Task: estimate the PBEsol result for Ta2MoFe6 in R-3m (remark: the magnetic order is undecided).
Answer: largest site-resolved magnetic moment 1.43 μB, saturation magnetic polarisation J_s 0.16 T and abs(P(E_F)) 7 %

Task: estimate the r2SCAN+rVV10 result for Cu2TaO4 in Pnma (remark: the magnetic order is undecided).
Answer: largest site-resolved magnetic moment 0.61 μB, saturation magnetic polarisation J_s 0.15 T and E(lowest non-FM order) − E(FM) 1 meV per magnetic atom

Task: estimate the r2SCAN result for CoTe in F-43m.
Answer: largest site-resolved magnetic moment 2.20 μB, saturation magnetic polarisation J_s 0.00 T and E(lowest non-FM order) − E(FM) -193.2 meV per magnetic atom

Q: What does r2SCAN give for CdCoCr4S8 in F-43m?
A: The largest site-resolved magnetic moment is 2.74 μB, the saturation magnetic polarisation J_s is 0.41 T and the E(lowest non-FM order) − E(FM) is -44.5 meV per magnetic atom.

Q: What does r2SCAN give for AlRuO4 in Cmmm?
A: The largest site-resolved magnetic moment is 1.31 μB, the saturation magnetic polarisation J_s is 0.00 T, the abs(P(E_F)) is 0.00 % and the E(lowest non-FM order) − E(FM) is -32.4 meV per magnetic atom.

Q: What does r2SCAN give for MgGaIrO5 in P-1?
A: The largest site-resolved magnetic moment is 0.43 μB, the saturation magnetic polarisation J_s is 0.00 T and the abs(P(E_F)) is 31 %.

Task: estimate the r2SCAN result for MnAu2Sn3 in P3m1.
Answer: largest site-resolved magnetic moment 4.24 μB, saturation magnetic polarisation J_s 0.33 T and abs(P(E_F)) 10 %

Q: What does r2SCAN+rVV10 give for CuCo2Se3 in C2/m (remark: the magnetic order is undecided)?
A: The largest site-resolved magnetic moment is 2.02 μB, the saturation magnetic polarisation J_s is 0.18 T and the abs(P(E_F)) is 16 %.

Q: What does HSE06 give for ordered Ba0.5Sr0.5TcO3 in P4/mmm?
A: The largest site-resolved magnetic moment is 1.56 μB, the saturation magnetic polarisation J_s is 0.00 T and the E(lowest non-FM order) − E(FM) is -386 meV per magnetic atom.

Q: What does r2SCAN+rVV10 give for TiIr2O7 in C2/c?
A: The largest site-resolved magnetic moment is 0.29 μB, the saturation magnetic polarisation J_s is 0.00 T, the abs(P(E_F)) is 0.00 % and the E(lowest non-FM order) − E(FM) is -16 meV per magnetic atom.

Q: What does r2SCAN+U+rVV10 give for CrSnF7 in C222_1?
A: The largest site-resolved magnetic moment is 2.39 μB, the saturation magnetic polarisation J_s is 0.00 T and the E(lowest non-FM order) − E(FM) is -4 meV per magnetic atom.

Q: What does r2SCAN give for Ti5Sn2Si in I4/mcm?
A: The largest site-resolved magnetic moment is 0.32 μB, the saturation magnetic polarisation J_s is 0.00 T, the abs(P(E_F)) is 0.00 % and the E(lowest non-FM order) − E(FM) is -4 meV per magnetic atom.

Q: What does r2SCAN give for Co6InN3 in Cmmm (remark: the magnetic order is undecided)?
A: The largest site-resolved magnetic moment is 1.95 μB, the saturation magnetic polarisation J_s is 0.78 T, the abs(P(E_F)) is 53 % and the E(lowest non-FM order) − E(FM) is 0.0 meV per magnetic atom.

Q: What does r2SCAN give for Na4Mn2Sc3RhO10 in Cm?
A: The largest site-resolved magnetic moment is 3.32 μB, the saturation magnetic polarisation J_s is 0.00 T, the abs(P(E_F)) is 0.00 % and the E(lowest non-FM order) − E(FM) is -16 meV per magnetic atom.

Task: estimate the HSE06 result for Li3FeN2 in Ia-3.
Answer: largest site-resolved magnetic moment 3.55 μB, saturation magnetic polarisation J_s 0.00 T and E(lowest non-FM order) − E(FM) -387 meV per magnetic atom

Task: estimate the r2SCAN+U result for CuCoF3 in P-1.
Answer: largest site-resolved magnetic moment 2.64 μB, saturation magnetic polarisation J_s 0.00 T and abs(P(E_F)) 0.00 %

Q: What does r2SCAN+U give for Cs23Ca3GdNi4F48 in Cm (remark: the magnetic order is undecided)?
A: The largest site-resolved magnetic moment is 6.84 μB, the saturation magnetic polarisation J_s is 0.05 T and the E(lowest non-FM order) − E(FM) is 0.0 meV per magnetic atom.

Task: estimate the r2SCAN+U result for MnOs2O6 in P-31m (remark: the magnetic order is undecided).
Answer: largest site-resolved magnetic moment 4.06 μB, saturation magnetic polarisation J_s 0.11 T and E(lowest non-FM order) − E(FM) -203 meV per magnetic atom

Q: What does r2SCAN+U give for V2O3 in Pna21?
A: The largest site-resolved magnetic moment is 1.54 μB, the saturation magnetic polarisation J_s is 0.65 T and the E(lowest non-FM order) − E(FM) is -5 meV per magnetic atom.
Experiment gives V2O3 (monoclinic, C2/c) an ordered moment of 1.2 μB (for V, low-temperature insulating phase).

Task: estimate the r2SCAN result for Fe32AsSe8S23 in Cmm2.
Answer: largest site-resolved magnetic moment 3.03 μB, saturation magnetic polarisation J_s 0.00 T and abs(P(E_F)) 0.00 %

Q: What does r2SCAN give for Co4RhPt3 in R-3m?
A: The largest site-resolved magnetic moment is 2.14 μB, the saturation magnetic polarisation J_s is 1.04 T, the abs(P(E_F)) is 56 % and the E(lowest non-FM order) − E(FM) is 110 meV per magnetic atom.

Q: What does r2SCAN+U give for CuV2O5 in Pmmn?
A: The largest site-resolved magnetic moment is 0.41 μB, the saturation magnetic polarisation J_s is 0.00 T and the E(lowest non-FM order) − E(FM) is -6 meV per magnetic atom.

Task: estimate the r2SCAN result for NbFe2Au7 in P4/mmm.
Answer: largest site-resolved magnetic moment 3.21 μB, saturation magnetic polarisation J_s 0.00 T, abs(P(E_F)) 0.00 % and E(lowest non-FM order) − E(FM) -4 meV per magnetic atom

Task: estimate the r2SCAN result for AlMoO3 in R-3.
Answer: largest site-resolved magnetic moment 0.97 μB, saturation magnetic polarisation J_s 0.00 T and E(lowest non-FM order) − E(FM) -61 meV per magnetic atom

Q: What does r2SCAN give for LiAg2F6 in P321?
A: The largest site-resolved magnetic moment is 0.45 μB, the saturation magnetic polarisation J_s is 0.00 T and the E(lowest non-FM order) − E(FM) is -16 meV per magnetic atom.

Task: estimate the r2SCANh result for Cr2SiO4 in Fddd.
Answer: largest site-resolved magnetic moment 2.98 μB, saturation magnetic polarisation J_s 0.00 T and E(lowest non-FM order) − E(FM) -167 meV per magnetic atom

Q: What does r2SCAN give for Zr3Mn3N in Fd-3m?
A: The largest site-resolved magnetic moment is 3.48 μB, the saturation magnetic polarisation J_s is 0.01 T and the abs(P(E_F)) is 9 %.

Task: estimate the r2SCAN result for ordered LaCoGe0.5Si0.5 in P4mm.
Answer: largest site-resolved magnetic moment 1.10 μB, saturation magnetic polarisation J_s 0.00 T, abs(P(E_F)) 0.00 % and E(lowest non-FM order) − E(FM) -20 meV per magnetic atom

Task: estimate the r2SCAN result for Fe4CoPd3 in Im-3m.
Answer: largest site-resolved magnetic moment 3.31 μB, saturation magnetic polarisation J_s 1.71 T, abs(P(E_F)) 71 % and E(lowest non-FM order) − E(FM) 59 meV per magnetic atom

Task: estimate the r2SCAN+rVV10 result for Cr2WSe5 in P312 (remark: the magnetic order is undecided).
Answer: largest site-resolved magnetic moment 3.09 μB, saturation magnetic polarisation J_s 0.42 T, abs(P(E_F)) 71 % and E(lowest non-FM order) − E(FM) 0.0 meV per magnetic atom

Q: What does r2SCAN+U give for Gd3TiO6 in Ia-3 (remark: the magnetic order is undecided)?
A: The largest site-resolved magnetic moment is 6.85 μB, the saturation magnetic polarisation J_s is 0.08 T and the E(lowest non-FM order) − E(FM) is -6 meV per magnetic atom.

Q: What does r2SCAN+U give for Co2F7 in C2/c (remark: the magnetic order is undecided)?
A: The largest site-resolved magnetic moment is 3.22 μB, the saturation magnetic polarisation J_s is 0.11 T and the E(lowest non-FM order) − E(FM) is -35.4 meV per magnetic atom.